{"formula": "ordered Ga₀.₅Al₀.₅Cl₂", "sg": "Pnna", "xc": "r2SCAN+rVV10", "principal component of the electric field gradient at the gallium site [×10²¹ V/m²]": 0.57, "ηQ(Ga)": 0.37, "magnitude of e²qQ/h at the Ga site [MHz]": 2.37, "highest Ga NQR frequency [MHz]": 1.21, "principal component of the electric field gradient at the aluminum site [×10²¹ V/m²]": -0.59, "ηQ(Al)": 0.35}
{"formula": "LiLaPdSn", "sg": "F4̄3m", "xc": "r2SCAN", "Sn 5s PDOS per atom integrated over occupied states": 1.4, "occupied Sn 5s band centre relative to the VBM [eV]": -7.34, "Sn 5p PDOS per atom integrated over occupied states": 3.2, "occupied Sn 5p band centre relative to the VBM [eV]": -2.03}
{"formula": "RbF·2H₂O", "sg": "Pmc2₁", "xc": "r2SCAN+rVV10", "average QTAIM charge of Rb [e]": 0.90, "average QTAIM charge of O [e]": -1.28, "average QTAIM charge of H [e]": 0.62, "average QTAIM charge of F [e]": -0.83}
{"formula": "RbLaMnWO6", "sg": "P21", "xc": "r2SCAN+U", "ΔEf [eV/atom]": -2.68}
{"formula": "Co7Sb2O12", "sg": "C2", "xc": "r2SCAN+U", "effective density of states for holes at room temperature [cm^-3]": 1.5e+20, "energy offset ΔE to the next same-spin valence band [eV]": 0.00, "absolute energy difference between the majority- and minority-spin VBMs [eV]": 0.46}
{"formula": "Ca₂FeAuN", "sg": "P4/mmm", "xc": "r2SCAN", "Drude plasma energy ħΩ_p [eV]": 3.25, "root mean square (RMS) electron velocity on the Fermi surface [×10⁵ m/s]": 3.01, "electrical resistivity times electron MFP [×10⁻¹⁶ Ω m²]": 16.6, "ωp,min [eV]": 2.79, "maximum plasma frequency [eV]": 4.01, "resistivity scaling figure of merit ρλ for the best axis [×10⁻¹⁶ Ω m²]": 14.6}
{"formula": "C14 HoMg₂", "xc": "r2SCAN", "Ho 5d PDOS per atom integrated over occupied states": 2.4, "centre of gravity of the occupied Ho 5d states with respect to the Fermi energy [eV]": -1.19}
{"formula": "Ca₄H₆O", "sg": "P4₂/nmc", "xc": "r2SCAN", "E above hull [meV per atom]": 33, "cohesion energy [eV/atom]": 3.39, "ρ_calc [g/cc]": 1.92}
{"formula": "LuOBr", "sg": "P4/nmm", "xc": "r2SCAN with spin–orbit coupling", "r2SCAN-calculated gap including spin-orbit effects [eV]": 4.67}
{"formula": "Hf₃Cu₅", "sg": "P4/mmm", "xc": "r2SCAN", "Hf 5d PDOS per atom integrated over occupied states": 3.3, "centre of gravity of the occupied Hf 5d states with respect to the Fermi energy [eV]": -2.51, "Cu 3d PDOS per atom integrated over occupied states": 9.6, "centre of gravity of the occupied Cu 3d states with respect to the Fermi energy [eV]": -3.62}
{"formula": "Ag6AuSn", "sg": "Pmm2", "xc": "r2SCAN", "remark": "metallic, and in good metals electrons carry most of the heat", "Pugh's ductility index (B/G)": 3.90, "longitudinal sound velocity vL [km s⁻¹]": 3.50, "transverse elastic wave velocity vt [km s⁻¹]": 1.53, "average sound velocity [km s⁻¹]": 1.73, "Debye characteristic temperature [K]": 196, "amorphous limit of the lattice thermal conductivity [W/mK]": 0.53}
{"formula": "Ta₃W₅", "sg": "P4/mmm", "xc": "r2SCAN", "shortest W–W bond length [Å]": 2.73, "shortest Ta–W bond length [Å]": 2.78}
{"formula": "Ba₂Sc₂Sb₂S", "sg": "I4/mmm", "xc": "r2SCAN+rVV10", "imaginary part of the interband dielectric function at 3 eV": 9.8, "imaginary part of the interband dielectric function at 5 eV": 6.6}
{"formula": "Zn₂Ga₅", "sg": "R3̄m", "xc": "r2SCAN", "CIELAB lightness L*": 94, "a* value": 0.00, "colour coordinate b*": 2, "C*ab": 2}
{"formula": "KHgAsO₄", "sg": "I4̄", "xc": "r2SCAN", "density of states effective mass for electrons [mₑ]": 0.55, "effective conduction band density of states (300 K) [cm^-3]": 1e+19, "effective mass (holes) [mₑ]": 11, "mdh* [mₑ]": 22, "effective density of states for holes at room temperature [cm^-3]": 2.6e+21, "VB1–VB2 splitting [eV]": 0.18}
{"formula": "Rb₃PmSm₂S₆", "sg": "C2/m", "xc": "r2SCAN+rVV10", "effective mass of holes in the b direction [mₑ]": 0.65, "a-axis hole mass mh,a [mₑ]": 0.65, "effective mass of holes along c* [mₑ]": 3.9}
{"formula": "RuSeS", "sg": "P2₁3", "case": "99Ru Mössbauer spectrum", "xc": "r2SCAN", "Ru Mössbauer isomer shift with respect to ruthenium metal [mm/s]": -0.52, "Ru quadrupole coupling constant [mm/s]": -0.39, "principal component of the electric field gradient at the ruthenium site [×10²¹ V/m²]": -4.98, "ηQ(Ru)": 0.00}
{"formula": "Cs₂TlCaCl₅", "sg": "P4/mmm", "xc": "r2SCAN+rVV10 shifted to the HSE06 gap", "ordinary-ray index of refraction at a wavelength of 589 nm": 1.72, "real part of the refractive index for E ∥ c at 589 nm": 1.74}
{"formula": "WCrIr₆", "sg": "P6̄m2", "xc": "r2SCAN", "volume-normalized absorption cross section of a small nanosphere in water (400–700 nm) [μm²/μm³]": 6.6, "volume-normalized absorption cross section of a small nanosphere in water (700–1350 nm) [μm²/μm³]": 3.7}
{"formula": "LaSc₃Ga₄", "sg": "Pmma", "xc": "r2SCAN", "average interband ε₂ between 800 and 2500 nm": 34}
{"formula": "RaCo₂(AsO₄)₂", "sg": "R3̄", "xc": "r2SCAN+U", "effective density of states for holes at room temperature [cm^-3]": 1.4e+21, "energy offset ΔE to the next same-spin valence band [eV]": 0.29, "absolute energy difference between the majority- and minority-spin VBMs [eV]": 0.26}
{"formula": "TaWB₂", "sg": "Pmc2₁", "xc": "r2SCAN", "volume-normalized absorption cross section of a small nanosphere in water (400–700 nm) [μm²/μm³]": 15, "volume-normalized absorption cross section of a small nanosphere in water (700–1350 nm) [μm²/μm³]": 4.6}
{"formula": "Dy₃NSe₃", "sg": "Pnma", "xc": "r2SCAN shifted to the HSE06 gap", "refractive index along the a axis at 589 nm": 2.90, "refractive index for 589 nm light polarised parallel to the b-axis": 2.91, "real part of the refractive index for E ∥ c at 589 nm": 2.86}
{"formula": "CaCu₄Sn₂", "sg": "I4/mcm", "xc": "r2SCAN", "Fermi-level DOS projected onto Ca 3d orbitals (per eV per Ca atom)": 0.28, "Fermi-level DOS projected onto Cu 3d orbitals (per eV per Cu atom)": 0.093, "Fermi-level DOS projected onto Sn 5s orbitals (per eV per Sn atom)": 0.042, "Fermi-level DOS projected onto Sn 5p orbitals (per eV per Sn atom)": 0.46}
{"formula": "Mg₁₄NiVO₁₆", "sg": "P4/mmm", "xc": "r2SCAN+U", "electron effective mass me* along the c direction [mₑ]": 45}
{"formula": "BaGaAl", "sg": "P4/nmm", "xc": "r2SCAN", "principal component of the electric field gradient at the barium site [×10²¹ V/m²]": 3.96, "ηQ(Ba)": 0.00, "magnitude of e²qQ/h at the Ba site [MHz]": 22.6, "highest Ba NQR frequency [MHz]": 11.3, "principal component of the electric field gradient at the gallium site [×10²¹ V/m²]": -0.23, "ηQ(Ga)": 0.00}
{"formula": "Sc₂HfCo₃", "sg": "P4/mmm", "xc": "r2SCAN", "density of states at the Fermi level with spin-orbit coupling [per eV per atom]": 0.35, "E_coh (SOC) [eV/atom]": 5.02}
{"formula": "RbKSiSe₃", "sg": "C2/m", "xc": "HSE06", "calculated bandgap energy [eV]": 2.88}
{"formula": "Sr2CeSnO6", "sg": "P21/c", "xc": "r2SCAN with spin–orbit coupling", "energy separation of the spin-split valence bands [meV]": 0.00, "valence-band linear Rashba/Dresselhaus spin-splitting coefficient [eV Å]": 0.00, "SOC-induced conduction-band spin splitting [meV]": 0.00, "conduction band spin splitting parameter αc [eV Å]": 0.00}
{"formula": "Nb₃CuN", "sg": "Cmcm", "xc": "r2SCAN", "Nb 4d PDOS per atom integrated over occupied states": 4.0, "centre of gravity of the occupied Nb 4d states with respect to the Fermi energy [eV]": -2.44, "Cu 3d PDOS per atom integrated over occupied states": 9.6, "centre of gravity of the occupied Cu 3d states with respect to the Fermi energy [eV]": -3.58, "N 2p PDOS per atom integrated over occupied states": 4.0, "centre of gravity of the occupied N 2p states with respect to the Fermi energy [eV]": -6.02}
{"formula": "Fe₂TaS₃", "sg": "P2₁/m", "xc": "r2SCAN+rVV10", "modulus of rigidity [GPa]": 23.3, "Young's modulus [GPa]": 58.5, "negative ratio of transverse to axial strain": 0.26, "ρ_calc [g/cc]": 5.95, "bulk modulus (K) [GPa]": 29.2, "universal anisotropy index A^U": 7.4}
{"formula": "BaLaMnTe₄", "sg": "P2₁/m", "xc": "r2SCAN+rVV10", "stiffness matrix element C46 [GPa]": -1.9}